1. Sc4PAsBi2 (P2/m, No. 10), under 1 GPa pressure: LDA average DOS within approximately ±0.2 eV of the Fermi level 0.323 states/eV per atom